formula  symmetry  theory  result
Au1 La2 Pd1  Pmc2_1, orthorhombic  DFT (r2SCAN)  Au 5d orbital occupancy per atom 9.5; centre of gravity of the occupied Au 5d states with respect to the Fermi energy -5.19 eV
Ge1 La2 P3 Rh4  P-4m2, tetragonal  DFT (r2SCAN)  Ge 4s orbital occupancy per atom 1.3; centre of gravity of the occupied Ge 4s states with respect to the Fermi energy -9.22 eV; Ge 4p orbital occupancy per atom 2.6; centre of gravity of the occupied Ge 4p states with respect to the Fermi energy -3.71 eV; P 3p orbital occupancy per atom 3.5; centre of gravity of the occupied P 3p states with respect to the Fermi energy -4.47 eV
AuVO4  Cc  r²SCAN+rVV10  Au 5d orbital occupancy per atom 8.7; gold 5d band centre (filled states only, valence band top at zero) -3.46 eV; V 3d orbital occupancy per atom 3.0; vanadium 3d band centre (filled states only, valence band top at zero) -3.38 eV; O 2p orbital occupancy per atom 4.7; oxygen 2p band centre (filled states only, valence band top at zero) -2.71 eV
C16H12N3O4Re  P-1, triclinic  r²SCAN+rVV10  N 2p orbital occupancy per atom 3.6; nitrogen 2p band centre (filled states only, valence band top at zero) -5.00 eV; H 1s orbital occupancy per atom 0.7; hydrogen 1s band centre (filled states only, valence band top at zero) -6.08 eV; Re 5d orbital occupancy per atom 5.7; rhenium 5d band centre (filled states only, valence band top at zero) -2.54 eV
Al1 Pd2 Y2  C2/c, monoclinic  DFT (r2SCAN)  Y 4d orbital occupancy per atom 1.9; centre of gravity of the occupied Y 4d states with respect to the Fermi energy -2.28 eV; Pd 4d orbital occupancy per atom 9.3; centre of gravity of the occupied Pd 4d states with respect to the Fermi energy -3.69 eV; Al 3p orbital occupancy per atom 2.4; centre of gravity of the occupied Al 3p states with respect to the Fermi energy -2.44 eV
In1 La3 Sn6  Cmmm, orthorhombic  DFT (r2SCAN)  La 5d orbital occupancy per atom 2.3; centre of gravity of the occupied La 5d states with respect to the Fermi energy -2.29 eV; La 4f orbital occupancy per atom 0.2; centre of gravity of the occupied La 4f states with respect to the Fermi energy -1.20 eV; In 5s orbital occupancy per atom 1.2; centre of gravity of the occupied In 5s states with respect to the Fermi energy -5.12 eV
I6 Na1 Rb1 V1  P312, trigonal  r²SCAN+U+rVV10  Rb 4p orbital occupancy per atom 6.0; rubidium 4p band centre (filled states only, valence band top at zero) -9.98 eV; V 3d orbital occupancy per atom 3.5; vanadium 3d band centre (filled states only, valence band top at zero) -2.10 eV; I 5p orbital occupancy per atom 5.4; iodine 5p band centre (filled states only, valence band top at zero) -1.32 eV
Mg1 Rh5 Zr4  P4/mmm, tetragonal  DFT (r2SCAN)  Zr 4d orbital occupancy per atom 2.9; centre of gravity of the occupied Zr 4d states with respect to the Fermi energy -3.16 eV; Rh 4d orbital occupancy per atom 8.4; centre of gravity of the occupied Rh 4d states with respect to the Fermi energy -3.17 eV
Ba2Ni(PO4)2  P21/c  r²SCAN+U  Ba 5p orbital occupancy per atom 5.9; barium 5p band centre (filled states only, valence band top at zero) -10.37 eV; Ni 3d orbital occupancy per atom 8.2; nickel 3d band centre (filled states only, valence band top at zero) -2.29 eV; P 3p orbital occupancy per atom 1.1; phosphorus 3p band centre (filled states only, valence band top at zero) -4.80 eV
In1 Rh3 S2 Sn1  R-3m, rhombohedral  DFT (r2SCAN)  Sn 5s orbital occupancy per atom 1.5; tin 5s band centre (filled states only, valence band top at zero) -7.38 eV; Sn 5p orbital occupancy per atom 2.2; tin 5p band centre (filled states only, valence band top at zero) -3.78 eV; S 3p orbital occupancy per atom 4.4; sulfur 3p band centre (filled states only, valence band top at zero) -4.51 eV
Ge1 Pd4 Si3  Pm, monoclinic  DFT (r2SCAN)  Si 3p orbital occupancy per atom 2.7; centre of gravity of the occupied Si 3p states with respect to the Fermi energy -4.38 eV
Tm3Ru4Ge13  Pm-3n  DFT (r2SCAN)  Ge 4p orbital occupancy per atom 2.6; centre of gravity of the occupied Ge 4p states with respect to the Fermi energy -3.39 eV
NiMn4O8  C2/m  r²SCAN+U  Ni 3d orbital occupancy per atom 8.2; centre of gravity of the occupied Ni 3d states with respect to the Fermi energy -3.36 eV; Mn 3d orbital occupancy per atom 4.9; centre of gravity of the occupied Mn 3d states with respect to the Fermi energy -4.41 eV; O 2p orbital occupancy per atom 5.0; centre of gravity of the occupied O 2p states with respect to the Fermi energy -4.04 eV
Cu1 Ga2  Fm-3m, cubic  DFT (r2SCAN)  Cu 3d orbital occupancy per atom 9.6; centre of gravity of the occupied Cu 3d states with respect to the Fermi energy -4.03 eV; Ga 4s orbital occupancy per atom 1.2; centre of gravity of the occupied Ga 4s states with respect to the Fermi energy -6.47 eV; Ga 4p orbital occupancy per atom 2.2; centre of gravity of the occupied Ga 4p states with respect to the Fermi energy -3.84 eV
Cu1 Pr1 Se3 Sr1  Pnma, orthorhombic  r²SCAN+rVV10  Pr 5d orbital occupancy per atom 2.0; Cu 3d orbital occupancy per atom 9.8; copper 3d band centre (filled states only, valence band top at zero) -1.76 eV; Se 4p orbital occupancy per atom 4.9; selenium 4p band centre (filled states only, valence band top at zero) -2.57 eV
Al1 F6 Li1 Yb1  P-31c, trigonal  DFT (r2SCAN)  Yb 5d orbital occupancy per atom 0.6; ytterbium 5d band centre (filled states only, valence band top at zero) -9.81 eV; Yb 4f orbital occupancy per atom 14; ytterbium 4f band centre (filled states only, valence band top at zero) -0.04 eV; Al 3p orbital occupancy per atom 0.5; aluminum 3p band centre (filled states only, valence band top at zero) -10.77 eV
C11H7ClFN3O  Cc, monoclinic  r²SCAN+rVV10  C 2p orbital occupancy per atom 2.6; carbon 2p band centre (filled states only, valence band top at zero) -5.41 eV; H 1s orbital occupancy per atom 0.6; hydrogen 1s band centre (filled states only, valence band top at zero) -6.39 eV; O 2p orbital occupancy per atom 4.6; oxygen 2p band centre (filled states only, valence band top at zero) -3.30 eV
Nb4AuC2As  P-6m2  DFT (r2SCAN)  As 4s orbital occupancy per atom 1.5; centre of gravity of the occupied As 4s states with respect to the Fermi energy -11.89 eV; As 4p orbital occupancy per atom 3.6; centre of gravity of the occupied As 4p states with respect to the Fermi energy -3.98 eV
KClO3 phase II  R3m, rhombohedral  DFT (r2SCAN)  K 3p orbital occupancy per atom 6.0; potassium 3p band centre (filled states only, valence band top at zero) -11.39 eV; Cl 3p orbital occupancy per atom 2.4; chlorine 3p band centre (filled states only, valence band top at zero) -6.79 eV; O 2p orbital occupancy per atom 4.8; oxygen 2p band centre (filled states only, valence band top at zero) -2.79 eV
Am2 Ce1 O6 Ta1  P2_1/c, monoclinic  r²SCAN+U  Am 5f orbital occupancy per atom 6.8; americium 5f band centre (filled states only, valence band top at zero) -0.20 eV; Ta 5d orbital occupancy per atom 2.4; tantalum 5d band centre (filled states only, valence band top at zero) -6.71 eV; O 2p orbital occupancy per atom 4.8; oxygen 2p band centre (filled states only, valence band top at zero) -5.35 eV
Cu3GeSe2S2  Fmm2  DFT (r2SCAN)  Cu 3d orbital occupancy per atom 9.7; centre of gravity of the occupied Cu 3d states with respect to the Fermi energy -2.22 eV; Ge 4s orbital occupancy per atom 1.3; centre of gravity of the occupied Ge 4s states with respect to the Fermi energy -10.11 eV; Ge 4p orbital occupancy per atom 2.2; Se 4p orbital occupancy per atom 4.6
WMo4Cr  P4/mmm  DFT (r2SCAN)  W 5d orbital occupancy per atom 4.8; centre of gravity of the occupied W 5d states with respect to the Fermi energy -3.15 eV; Mo 4d orbital occupancy per atom 5.2; centre of gravity of the occupied Mo 4d states with respect to the Fermi energy -2.96 eV; Cr 3d orbital occupancy per atom 5.1; centre of gravity of the occupied Cr 3d states with respect to the Fermi energy -2.25 eV
Ba2 Bi1 O4  P1, triclinic  DFT (r2SCAN)  O 2p orbital occupancy per atom 5.1; oxygen 2p band centre (filled states only, valence band top at zero) -2.99 eV
Br1 Gd2 I1 O2  P4mm, tetragonal  r²SCAN+rVV10  I 5p orbital occupancy per atom 5.3; iodine 5p band centre (filled states only, valence band top at zero) -1.41 eV; Br 4p orbital occupancy per atom 5.4; bromine 4p band centre (filled states only, valence band top at zero) -2.08 eV
As1 O1 Y1 Zn1  P4/nmm, tetragonal  DFT (r2SCAN)  Y 4d orbital occupancy per atom 1.4; yttrium 4d band centre (filled states only, valence band top at zero) -4.55 eV; Zn 3d orbital occupancy per atom 10; zinc 3d band centre (filled states only, valence band top at zero) -7.53 eV; As 4s orbital occupancy per atom 1.7; arsenic 4s band centre (filled states only, valence band top at zero) -10.87 eV
C3 La2  I-43d, cubic  DFT (r2SCAN)  La 5d orbital occupancy per atom 1.9; centre of gravity of the occupied La 5d states with respect to the Fermi energy -2.85 eV; La 4f orbital occupancy per atom 0.2; centre of gravity of the occupied La 4f states with respect to the Fermi energy -2.40 eV; C 2p orbital occupancy per atom 3.0; centre of gravity of the occupied C 2p states with respect to the Fermi energy -4.55 eV
Bi1 Ca2 O6 Ta1  P2_1/m, monoclinic  DFT (r2SCAN)  Bi 6s orbital occupancy per atom 1.7; bismuth 6s band centre (filled states only, valence band top at zero) -8.75 eV; Bi 6p orbital occupancy per atom 1.3; bismuth 6p band centre (filled states only, valence band top at zero) -5.20 eV; Ta 5d orbital occupancy per atom 2.4; tantalum 5d band centre (filled states only, valence band top at zero) -5.26 eV
Sr2GaSbTe5  Cmc21  r²SCAN+rVV10  Ga 4s orbital occupancy per atom 1.2; gallium 4s band centre (filled states only, valence band top at zero) -7.00 eV; Ga 4p orbital occupancy per atom 1.9; Sb 5s orbital occupancy per atom 1.9; antimony 5s band centre (filled states only, valence band top at zero) -8.62 eV; Sb 5p orbital occupancy per atom 2.6
C15H13FN2S  P-1, triclinic  r²SCAN+rVV10  C 2p orbital occupancy per atom 2.8; carbon 2p band centre (filled states only, valence band top at zero) -5.35 eV; H 1s orbital occupancy per atom 0.7; hydrogen 1s band centre (filled states only, valence band top at zero) -5.97 eV; N 2p orbital occupancy per atom 3.3; nitrogen 2p band centre (filled states only, valence band top at zero) -5.00 eV
Ag1 Ba2 Ge3 Mg4  P-4m2, tetragonal  DFT (r2SCAN)  Ba 5p orbital occupancy per atom 6.0; centre of gravity of the occupied Ba 5p states with respect to the Fermi energy -13.83 eV; Ag 4d orbital occupancy per atom 9.9; centre of gravity of the occupied Ag 4d states with respect to the Fermi energy -5.44 eV; Ge 4s orbital occupancy per atom 1.7; centre of gravity of the occupied Ge 4s states with respect to the Fermi energy -8.14 eV
Pd12 Sb1 Sc3  P4/mmm, tetragonal  DFT (r2SCAN)  Sc 3d orbital occupancy per atom 1.7; centre of gravity of the occupied Sc 3d states with respect to the Fermi energy -2.59 eV; Pd 4d orbital occupancy per atom 9.3; centre of gravity of the occupied Pd 4d states with respect to the Fermi energy -2.78 eV; Sb 5s orbital occupancy per atom 1.6; centre of gravity of the occupied Sb 5s states with respect to the Fermi energy -9.87 eV
In1 Nb1 Ni1 Se3  P2_1/m, monoclinic  DFT (r2SCAN)  Ni 3d orbital occupancy per atom 8.8; centre of gravity of the occupied Ni 3d states with respect to the Fermi energy -2.14 eV; In 5s orbital occupancy per atom 1.8; centre of gravity of the occupied In 5s states with respect to the Fermi energy -4.02 eV; In 5p orbital occupancy per atom 1.1; Nb 4d orbital occupancy per atom 4.1